Calculations on the band of the bend of OH bonded to Hf (2 modes per cell) at the reacting site before the step Hf-O-H* + SiH3(NiPr2) → Hf-O-SiH3* + HNiPr2 (earlier: HfCl4 binds at O-H and loses Cl as HCl, then H2O replaces the grafted group's Cl with OH, releasing HCl (three times)) on hydroxylated α-cristobalite SiO2(101) (single silanols, 4.9 OH/nm²) (simulation cell of 1.6 nm²) with DFT (PBEsol) (remark: not checked against measurements; less sure, as it couples to atoms that were held) yield an infrared intensity per cell for polarization perpendicular to the surface of 3.7 km/mol.
With rev-vdW-DF2, we obtain for the band of the umbrella of SiH3 bonded to Ge (2 modes per cell) at the reacting site after the step Si2H6(g) → SiH3* + SiH3* (at the two atoms of one dimer (bare Ge and bare Ge)) on Si(001)-(2×1):H surface (termination intact outside the sites involved) (simulation cell of 2.4 nm²) (remark: not checked against measurements; the product may have lower forms) an infrared intensity per cell for polarization perpendicular to the surface of 220 km/mol.
With r²SCAN+rVV10, we obtain for the band of the wag of NH2 bonded to two Si (mixed with the twist of NH2 bonded to two Si; one mode per cell) at the reacting site after the step N-H* + MoCl5 → N-MoCl4* + HCl on β-Si3N4(0001) covered with NH2 (6.0 nm⁻²) and NH (6.0 nm⁻²) (simulation cell of 1.5 nm²) (remark: not checked against measurements; the product may have lower forms) an infrared intensity per cell for polarization perpendicular to the surface of 16 km/mol.